Computed values

We ran r²SCAN+rVV10 on Fe5AsS4 [P4/n, No. 85] and found that its mass per unit volume is 4.30 g/cm³, its E_compound − E_competing phases is 62 meV per atom and its atomisation energy per atom is 4.39 eV per atom.

We ran r²SCAN+rVV10 on Tl4Pb3Se5 [R-3m] and found that its mass per unit volume is 8.27 g/cm³, its E_compound − E_competing phases is 8 meV per atom and its atomisation energy per atom is 3.22 eV per atom.

We ran DFT-r2SCAN on MgZr3Ga2 [Pmma] and found that its mass per unit volume is 6.21 g/cm³, its atomisation energy per atom is 4.55 eV per atom and its electronic density of states at the Fermi level N(EF) is 0.49 per eV per atom.

Experimentally, MnCrF5 (orthorhombic) has a density of 3.72 g/cm³. When MnCrF5 [C2/c, No. 15] is calculated with DFT-r2SCAN, the mass per unit volume is 3.74 g/cm³, the E_compound − E_competing phases is 13 meV per atom and the atomisation energy per atom is 4.59 eV per atom.

When LaIrC2 [Cc, No. 9] is calculated with DFT-r2SCAN, the mass per unit volume is 9.68 g/cm³, the atomisation energy per atom is 6.99 eV per atom and the electronic density of states at the Fermi level N(EF) is 0.15 per eV per atom.

When Li3GaAl2O6 [C2/m] is calculated with DFT-r2SCAN, the mass per unit volume is 4.02 g/cm³, the E_compound − E_competing phases is 20 meV per atom and the atomisation energy per atom is 5.35 eV per atom.

In experiments on MoCl2 (Cmce), the density is 3.714 g/cm³ (298 K). When MoCl2 [P-1, No. 2] is calculated with r²SCAN+U+rVV10, the mass per unit volume is 3.61 g/cm³ and the E_compound − E_competing phases is 170 meV per atom.

We ran DFT-r2SCAN on ThCoGa4 [Cmcm, No. 63] and found that its mass per unit volume is 8.94 g/cm³, its E_compound − E_competing phases is 1 meV per atom, its atomisation energy per atom is 4.13 eV per atom and its electronic density of states at the Fermi level N(EF) is 0.40 per eV per atom.